According to HSEsol, Ca2Rh3Ni intermetallic (space group R-3m) has a density of states within about 0.4 eV of the Fermi level of 0.548 states/eV per atom.

According to PBEsol, thallium replacing aluminum (Tl_Al) in CaZn4Al2 intermetallic (space group I4/mmm) (1/8 substitution) has a density of states within about 0.4 eV of the Fermi level of 0.379 states/eV per atom.

According to PBEsol, Pd substituting for Sc in rock-salt ScN (space group Fm-3m) (1 in 16) has a density of states within about 0.4 eV of the Fermi level of 0.135 states/eV per atom.

According to GFN1-xTB (tight binding), Chevrel-phase BiMo6Se8 has a density of states within about 0.4 eV of the Fermi level of 0.905 states/eV per atom.

According to AM05, CaMgYZn intermetallic (space group F-43m) has a density of states within about 0.4 eV of the Fermi level of 0.760 states/eV per atom.

According to r2SCAN, a neutral missing niobium atom (v_Nb) (14-fold site) in Nb3Ni2 intermetallic (space group I4/mmm) (simulation box of 25 atoms) has a density of states within about 0.4 eV of the Fermi level of 0.919 states/eV per atom.

At the PBEsol level, C5Hf5NTi (space group P2/m) shows a density of states within about 0.4 eV of the Fermi level of 0.170 states/eV per atom.

At the LDA level, TiNb2Co4Ag intermetallic (space group C2/m) shows a density of states within about 0.4 eV of the Fermi level of 1.016 states/eV per atom, a spin polarisation near the Fermi level of 4.19 % and a largest spin moment on one atom of 0.483 μB.

According to r2SCAN+D3(BJ), chlorine replacing oxygen (Cl_O) in calcium platinum bismuth oxide Ca4PtBiO (space group I4mm) (1/5 substitution) has a density of states within about 0.4 eV of the Fermi level of 0.316 states/eV per atom.

At the r2SCAN level, ZrCo2Zn intermetallic (space group Fm-3m) shows a density of states within about 0.4 eV of the Fermi level of 0.395 states/eV per atom.

At the r2SCAN level, a neutral tantalum antisite on the tungsten site (Ta_W) in Ta5W2 intermetallic (space group R-3m) (simulation box of 28 atoms) shows a density of states within about 0.4 eV of the Fermi level of 0.935 states/eV per atom.

According to HSE06, a neutral missing yttrium atom (v_Y) (6-fold site) in SeSi3Te3Y8 (space group R-3m) (simulation box of 30 atoms) has a density of states within about 0.4 eV of the Fermi level of 0.321 states/eV per atom.

According to r2SCAN, germanium replacing arsenic (Ge_As) in AsCu3S2Se2 (space group Fmm2) (1/4 substitution) has a density of states within about 0.4 eV of the Fermi level of 0.344 states/eV per atom.

At the PBEsol level, platinum replacing cobalt (Pt_Co) in B2 AlCo (1/16 substitution) shows a density of states within about 0.4 eV of the Fermi level of 0.559 states/eV per atom.

According to r2SCAN+D3(BJ), hafnium replacing zirconium (Hf_Zr) in zirconium tantalum tungsten carbide Zr2Ta2WC5 (space group C2/m) (1/6 substitution) has a density of states within about 0.4 eV of the Fermi level of 0.259 states/eV per atom.

According to AM05, the tantalum cobalt silicide TaCoSi (space group Pnma) has a density of states within about 0.4 eV of the Fermi level of 0.466 states/eV per atom.

According to PBEsol, a neutral interstitial carbon atom (C_i) in MgNi2Al intermetallic (space group Fm-3m) (simulation box of 32 atoms) has a density of states within about 0.4 eV of the Fermi level of 0.475 states/eV per atom.

According to r2SCAN+rVV10, BiGaGe2Te5 (space group R3m) has a density of states within about 0.4 eV of the Fermi level of 0.312 states/eV per atom.

According to HSE06, rhenium replacing tungsten (Re_W) in hexagonal CW (1/18 substitution) has a density of states within about 0.4 eV of the Fermi level of 0.080 states/eV per atom.

According to HSE06, aluminum replacing tin (Al_Sn) in In2SnBi2 intermetallic (space group C2/m) (Al doping level: 25%) (remark: doubtful) has a density of states within about 0.4 eV of the Fermi level of 0.397 states/eV per atom.

At the r2SCAN level, a neutral missing lanthanum atom (v_La) in strontium lanthanum ruthenium silicide SrLaRu2Si2 (space group P4mm) (simulation box of 24 atoms) shows a density of states within about 0.4 eV of the Fermi level of 0.488 states/eV per atom.

At the vdW-DF2 level, MgZr12Al3 intermetallic (space group P4/mmm) shows a density of states within about 0.4 eV of the Fermi level of 0.937 states/eV per atom.

At the OFR2 level, a neutral missing carbon atom (v_C) (site 1 of 2) in BiC4Y8 (space group C2/m) (simulation box of 26 atoms) shows a density of states within about 0.4 eV of the Fermi level of 0.824 states/eV per atom.

According to MS0, Si substituting for Ge in ZrCuGeAs (space group P4/nmm) (12.5% Si) has a density of states within about 0.4 eV of the Fermi level of 0.173 states/eV per atom.

At the r2SCAN level, O substituting for N in FeN2 (space group Pnnm) (1 in 16) shows a density of states within about 0.4 eV of the Fermi level of 0.625 states/eV per atom.

At the N12 level, C4CdInZn2Zr8 (space group Imm2) shows a density of states within about 0.4 eV of the Fermi level of 0.679 states/eV per atom.

According to mTASK, a neutral Ta vacancy in TaNb2SiC4 (space group P3m1) (32-atom cell) has a density of states within about 0.4 eV of the Fermi level of 0.334 states/eV per atom.

According to TM, sulfur replacing phosphorus (S_P) (site 1 of 2) in TiP-type PZr (1/16 substitution) has a density of states within about 0.4 eV of the Fermi level of 0.323 states/eV per atom.

According to HSE06, a neutral indium antisite on the nickel site (In_Ni) (next to 2 Au, 3 In and 3 Sn) in InAuNiSn intermetallic (space group P3m1) (simulation box of 36 atoms) has a density of states within about 0.4 eV of the Fermi level of 0.348 states/eV per atom.

At the rev-vdW-DF2 level, phosphorus replacing selenium (P_Se) (site 1 of 3) in S2Se6TaW3 (space group P-6m2) (1/18 substitution) shows a density of states within about 0.4 eV of the Fermi level of 0.183 states/eV per atom.

According to LDA, a neutral S vacancy (site 2 of 4) in TiMoS2Se2 (space group Pm) (24-atom cell) has a density of states within about 0.4 eV of the Fermi level of 0.403 states/eV per atom.

At the HISS level, gallium replacing silicon (Ga_Si) in lanthanum silver silicide LaAg2Si2 (space group I4/mmm) (1/10 substitution) shows a density of states within about 0.4 eV of the Fermi level of 0.226 states/eV per atom.